Calculated properties

When CaGa2(SeO3)4 (P-1) is calculated with r2SCAN meta-GGA, the elastic constant C44 is 41.8 GPa, the elastic constant C55 is 39.5 GPa, the elastic constant C66 is 38.2 GPa, the elastic constant C14 is -5.8 GPa, the elastic constant C15 is 0.2 GPa and the elastic constant C16 is 7.2 GPa.

When Pd9Al2Sb (P4/mmm) is calculated with r2SCAN meta-GGA, the shear modulus G is 53.9 GPa, the Young modulus is 147 GPa, the Poisson's ratio ν is 0.36, the mass per unit volume is 10.4 g/cm³, the bulk modulus under hydrostatic loading is 175 GPa and the universal anisotropic index is 1.2.

We ran HSE06 hybrid DFT on calcium hexafluoroplatinate (R-3) and found that its calculated E_gap is 4.97 eV.

When C4H32N2O20P4Zn (P-1) is calculated with r²SCAN+SOC, the VB spin splitting is 0.00 meV, the valence-band linear Rashba/Dresselhaus spin-splitting coefficient is 0.00 eV Å, the SOC-induced conduction-band spin splitting is 0.00 meV and the conduction-band spin-splitting constant α is 0.00 eV Å.